InGaS2 [I4/mcm], P4/ncc symmetry prior to optimization; LDA (remark: doubtful: it includes the strain energy of another functional's geometry); E_form: -0.69 eV/atom
Cd2SO [P4/mmm]; r2SCAN (remark: doubtful: it includes the strain energy of another functional's geometry); E_form: -0.79 eV/atom
NbTa3Si4 [Pmmm]; PET-OMat-S (machine-learned potential); E_form: -0.24 eV/atom
CaSrTi2O6 [P4/mmm]; MACE-MPA-0+D3(BJ) (machine-learned potential); E_form: -3.35 eV/atom
B4N3Sb [P-6m2]; PBE+D3(BJ); E_form: 1.19 eV/atom
W2GeSi [P-6m2]; PBEsol; E_form: 0.00 eV/atom
Al3B5N8 [P3m1]; LDA (remark: doubtful: it includes the strain energy of another functional's geometry); E_form: -0.84 eV/atom
Si4GeC3 [P-43m]; vdW-DF-cx (remark: doubtful: it includes the strain energy of another functional's geometry); E_form: 0.18 eV/atom
MnCd3O4 [P4/mmm]; revPBE; E_form: -1.05 eV/atom
TaSbO5 [Cmcm]; PBEsol (remark: doubtful: it includes the strain energy of another functional's geometry); E_form: -1.87 eV/atom
SiPb [P63mc]; r2SCAN (remark: doubtful: it includes the strain energy of another functional's geometry); E_form: 0.47 eV/atom
HgSe2 [Pa-3]; PBE; E_form: -0.01 eV/atom
tetradymite-type Bi2SeTe2 [R-3m]; MACE-MPA-0 (machine-learned potential) (remark: doubtful: it includes the strain energy of another functional's geometry); E_form: -0.33 eV/atom [experiment: formation enthalpy = -112 kJ/mol]
Ru2Ir2Co [R3m]; PBEsol; E_form: 0.06 eV/atom
HfTa2MoC4 [Pmm2]; r2SCAN; E_form: -0.65 eV/atom
CrFeCoZn [F-43m]; PBEsol; E_form: 0.25 eV/atom